DFT results

Compound; Symmetry; System; Theory; Result; measured
ZnIr2Cr; P4/mmm; -; PBEsol; "a 2.718 Å; lattice parameter c 7.124 Å; mass density 15.83 g cm⁻³; mean distance to the closest neighbouring atom 2.589 Å"; -
SiC; P3m1; +1% uniaxial strain along [1-100]; LDA; electron band mass 0.35 m0; unstrained SiC (alpha, wurtzite, P63mc): electron mass 0.6 m_e (300 K)